Simulation summary

## CaCdPH (P63mc), +2% biaxial strain in the (0001) plane, other dimensions held
PET-OMat-S (machine-learned potential) results
total energy per atom referenced to zero strain: 6.167 meV per atom
mean in-plane normal stress in the tension-positive convention: 2.448 GPa

## V3WCo4Ge4 (Pm)
r²SCAN results
N(E) within ~0.4 eV of EF: 0.773 states/eV per atom

## tetragonal MoZr2Mg (P4/mmm), +1.5% [001] uniaxial strain
SOGGA11 results
remark: doubtful: it relaxed to a cell whose proportions differ from the given one's by over 8%
N(E) within ~0.2 eV of EF: 1.047 states/eV per atom
average electron speed at the Fermi level: 2.632 10⁵ m/s
total energy per atom referenced to zero strain: 0.207 meV per atom
tension-positive uniaxial stress: 0.247 GPa

## rhombohedral MnNiCa3O6 (R-3c)
HSE results
remark: not the ground state
net magnetization: 0.45 μ_B/atom

## rhombohedral ordered Cs1.5Li1.5As (R-3m)
GGA-PBEsol results
theoretical direct band gap: 1.456 eV

## tetragonal CoPd2Sc (P4/mmm)
GGA-PBEsol results
N(E) within ~0.2 eV of EF: 1.020 states/eV per atom
average electron speed at the Fermi level: 2.395 10⁵ m/s
degree of spin polarisation around EF: -80.04 %
G_Hill: 70.61 GPa
Young's modulus (Voigt–Reuss–Hill average): 185.2 GPa
elastic stiffness c11: 214.4 GPa

## monoclinic Mn8PtPdCo2 (C2/m), with the lattice vectors of Co2PdPtNi8
GGA-PBEsol results
remark: doubtful
nearest-neighbor distance averaged over all atoms: 2.494 Å
average Mn-site bond length (12 nearest neighbors): 2.509 Å

## monoclinic CsHP2MoO9 (P2_1/c)
r²SCAN results
bulk modulus B0: 21 GPa

## MoAu3 (Pmmn)
EAM (force field) results
volume: 17.3 A^3/atom

## monoclinic ordered InSe0.5S0.5 (Cm)
RPA@r2SCAN results
enthalpy of formation: -0.67 eV atom⁻¹

## VAsSiO (Pmma)
GGA-PBEsol results
enthalpy of formation: -0.75 eV atom⁻¹

## monoclinic Ag5Te2Se (C2/c), (001)-plane biaxial strain: -1.2%
r²SCAN results
unit-cell parameter a: 4.580 Å
length of lattice vector b: 13.53 Å
unit-cell edge length c: 13.32 Å
density: 7.032 g/cc
nearest-neighbor distance averaged over all atoms: 2.657 Å
shortest Te nearest-neighbour distance: 2.744 Å

## tetragonal ZnNi2Co (P4/mmm)
r²SCAN results
net magnetization: 0.71 μ_B/atom

## tetragonal Cr2YGe2 (I4/mmm), with the lattice vectors of YCr2Si2
PBEsol+DMFT results
largest lasting magnetic moment of any d shell in the paramagnetic regime: 2.697 μ_B
highest instantaneous on-site magnetic moment of the d electrons: 3.199 μ_B

## tetragonal Al4RhLa2Ge2 (I4/mmm)
r2SCAN+D3(BJ)+SOC results
volume: 20.5 A^3/atom

## rhombohedral Cu2BaSi (R3m)
MACE-MPA-0 (machine-learned potential) results
G_Hill: 14.49 GPa
Young's modulus (Voigt–Reuss–Hill average): 39.42 GPa
elastic stiffness c11: 126.5 GPa
elastic stiffness c12: 46.36 GPa
elastic stiffness c13: 8.20 GPa
elastic stiffness c33: 73.41 GPa

## TiMnSb (P4/nmm)
r²SCAN results
enthalpy of formation: -0.23 eV atom⁻¹

## In4Ga4Se7Te (P3m1)
rev-vdW-DF2 results
enthalpy of formation: -0.47 eV atom⁻¹

## orthorhombic Al3P2As (Immm)
mBEEF results
volume: 16.5 A^3/atom

## orthorhombic GaPtCo2Ge (Amm2), P = 6 GPa
r²SCAN results
net magnetization: 0.00 μ_B/atom

## hexagonal ZnCaSSe (P6_3mc)
SCAN results
conduction-band effective mass: 0.18 m₀

## Cr3Si-type Nb3Si, (111)-plane biaxial strain: -2.4%
vdW-DF2 results
N(E) within ~0.2 eV of EF: 1.242 states/eV per atom

## orthorhombic Ga5Mn3 (Pmmm)
r²SCAN results
enthalpy of formation: -0.13 eV atom⁻¹

## monoclinic ordered PbHf0.25Zr0.75S3 (Pm)
GGA-PBEsol results
enthalpy of formation: -1.18 eV atom⁻¹

## hexagonal Pt3Ge (P6_3/mmc)
PET-OMat-S (machine-learned potential) results
enthalpy of formation: -0.14 eV atom⁻¹

## orthorhombic CdLi2SiSe4 (Pmn2_1)
r²SCAN results
volume: 24.1 A^3/atom

## CeNi2P2 (I4/mmm)
PET-OMat-S (machine-learned potential) results
volume: 14.6 A^3/atom

## hexagonal PbCuHf (P6_3/mmc), with the lattice vectors of HfCuSn
r²SCAN results
N(E) within ~0.2 eV of EF: 0.311 states/eV per atom

## C22H24O4 (P-1)
HSE06+D3(BJ) results
remark: doubtful: the cell isn't fully relaxed
enthalpy of formation: -0.17 eV atom⁻¹

## rock-salt RbF (Fm-3m), +1% uniaxial strain along [001]
GGA-PBEsol results
static k value: 7.0
observed: unstrained RbF (NaCl type, Fm-3m): static permittivity 6.48

## Ba2SnO4 (Fddd)
rigid-ion Morse (force field) results
G_Hill: 10.83 GPa
Young's modulus (Voigt–Reuss–Hill average): 30.16 GPa
Hill-averaged Poisson ratio: 0.393
aggregate compressional wave velocity VP: 3.429 km s⁻¹
S-wave velocity of the polycrystalline material: 1.442 km s⁻¹
θD from elastic constants: 176.5 K

## MoSSe (P3m1)
DFT-LDA results
enthalpy of formation: -0.91 eV atom⁻¹